Calculated properties

Within DFT-HSE06, GaLiNa$_{2}$I$_{4}$ [No. 139] (remark: doubtful: it includes the strain energy of another functional's geometry) is found to have an energy of mixing ΔE$_{mix}$ (reference states: Na$_{3}$GaI$_{4}$ and Li$_{3}$GaI$_{4}$, both in space group I4/mmm) of 2.929 meV atom⁻¹.